First-principles data

* Sn2MnO6 (Pbcn), (310) facet: r2SCAN surface energy 1.4 J/m2
* ZnFe (P4/mmm): r2SCAN bulk modulus 138 GPa
* Ba6Pd2Ag (P-31m): linear response in r²SCAN electron-phonon coupling λ 0.202
* AgHoTe2 (P-421m): HSEsol density 7.76 g/cm³, energy above competing phases -10 meV/atom; vs lab value: AgHoTe2 (tetragonal, AgGdTe2 type): density 7.6 g/cm³ (X-ray)
* Mg3SeS2 (P-3m1), (01-12) facet: r2SCAN ionization energy 5.2 eV
* Y6WO12 (R-3): r²SCAN+rVV10 density 5.93 g/cm³, energy above competing phases -10 meV/atom, cohesive energy 7.28 eV/atom; vs lab value: Y6WO12 (Fm-3m): density 6000 kg/m³
* Ga6La2Sr (P6/mmm): r2SCAN volume 24 Å³/atom
* rock-salt hafnium nitride: r²SCAN, Reuss's bound at 300 K Reuss bulk modulus at 300 K by r2SCAN 272.7 GPa; vs lab value: bulk modulus 306 GPa (rock salt)
* Pd9Nb2Zr (I4/mmm): r2SCAN phonon-limited resistivity at 300 K along the best direction in r2SCAN, with any correction for spin-orbit coupling 9.40 μΩ cm
* AgZnGaTe3 (C2221), temperature: 300: Boltzmann equation in r²SCAN mean lattice thermal conductivity at 300 K by the Boltzmann equation in r2SCAN 2.83 W/(m K), lattice thermal conductivity in its worst direction at 300 K by the Boltzmann equation in r2SCAN 2.42 W/(m K), ratio of the best direction's lattice thermal conductivity to the worst's at 300 K by the Boltzmann equation in r2SCAN 1.28, mean width of the phonons, as a share of their frequency, in r2SCAN at 300 K 2.0 %, share of the lattice thermal conductivity that is tunnelling between modes in r2SCAN at 300 K 3.90 %
* Hf7Ca2O16 (R-3), temperature: 300, mass of: Ca, mass: 87.6: Boltzmann equation in the hybrid HSE06, with Ca's mass set to 87.6 share of the lattice thermal conductivity that is tunnelling between modes at 300 K by the Boltzmann equation in HSE06, with one element's mass changed 15.25 %, share of the heat-carrying phonons' scattering that is by four-phonon collisions at 300 K by the Boltzmann equation in HSE06, with one element's mass changed 6.2 %, free path beyond which half of the heat is carried at 300 K by the Boltzmann equation in HSE06, with one element's mass changed 36.1 nm, lattice thermal conductivity along a at 300 K by the Boltzmann equation in HSE06, with one element's mass changed 4.37 W/(m K), lattice thermal conductivity along b at 300 K by the Boltzmann equation in HSE06, with one element's mass changed 4.37 W/(m K), lattice thermal conductivity along c at 300 K by the Boltzmann equation in HSE06, with one element's mass changed 4.10 W/(m K)
* LaTeI (Pnma): HSE06 calculated band gap 2.8 eV
* Mg2SrAs2 (P-3m1): r²SCAN with the gap of HSE06, with independent particles highest principal refractive index at 1550 nm 2.82
* PbZr3O (Cmcm): r2SCAN energy of formation -1.3 eV/atom
* Rh6HoGe4 (P-6m2): r2SCAN energy of formation -0.8 eV/atom
* ZnCu2SiTeS3 (Cm), (010) facet: r2SCAN surface energy 0.5 J/m2
* L12 Pt3Fe (Pm-3m): r2SCAN largest atomic moment 3.61 μB, magnetisation 0.00 T, size of the spin polarisation at Fermi level 0.00 %, lead of parallel spins over the best other order -36 meV per magnetic atom; vs lab value: ordered moment 3.3 μB (Cu3Au type, for Fe, atomically ordered, neutron diffraction); Pt3Fe (disordered, Fm-3m): saturation moment per atom 1 μB (disordered by plastic deformation, 24.9 at.% Fe)
* IrCo5 (P-62m): r2SCAN calculated band gap 0.0 eV
* ZnSnB2O6 (R-3): HSE06 lattice thermal conductivity along a at 300 K by the Boltzmann equation in HSE06 9.92 W/(m K), lattice thermal conductivity along b at 300 K by the Boltzmann equation in HSE06 9.92 W/(m K), lattice thermal conductivity along c at 300 K by the Boltzmann equation in HSE06 7.15 W/(m K), free path beyond which half of the heat is carried at 300 K by the Boltzmann equation in HSE06 35.6 nm, mean lattice thermal conductivity with one isotope of each element at 300 K by the Boltzmann equation in HSE06 9.30 W/(m K), share of the heat-carrying phonons' scattering that is by four-phonon collisions at 300 K by the Boltzmann equation in HSE06 7.1 %
* CaPd4P2 (P42/mnm), (100) surface: r2SCAN work function 3.2 eV
* Mg2Ga2TeS4 (P-3m1): Boltzmann equation in r²SCAN+rVV10 share of the lattice thermal conductivity that is tunnelling between modes at 300 K by the Boltzmann equation in r2SCAN 2.40 %, mean width of the phonons, as a share of their frequency, at 300 K by the Boltzmann equation in r2SCAN 1.99 %
* MoUC2 (Pnma): r2SCAN bulk modulus 246 GPa
* Os4Sc3Pa (Im-3m): r2SCAN shear modulus 84 GPa, Young's modulus 219 GPa
* tetragonal silver thiogallate: HSEsol calculated least direct gap 2.19 eV, calculated band gap with spin-orbit coupling 2.18 eV, density 4.79 g/cm³, energy above competing phases -89 meV/atom; vs lab value: band gap 2.7 eV (chalcopyrite, 298 K), band gap 2.73 eV (direct), density 4.72 g/cm³ (chalcopyrite, X-ray)